DFT results

Q: What does PBEsol give for VPtAl (P63/mmc)?
A: The electronic density of states near the Fermi level (within about 0.2 eV) is 1.070 states/eV per atom, the degree of spin polarisation around E_F is 6.88 % and the largest local magnetic moment (spin contribution) is 0.134 Bohr magnetons.

Task: estimate the SevenNet-l3i5+D3(BJ) (machine-learned potential) result for trigonal ZrSn₃SSe₇ (No. 156).
Answer: G_VRH 15.74 GPa, Hill-averaged Young's modulus 40.11 GPa, elastic stiffness constant C11 89.25 GPa, elastic stiffness constant C12 33.69 GPa, elastic stiffness constant C13 13.58 GPa and elastic stiffness constant C33 25.25 GPa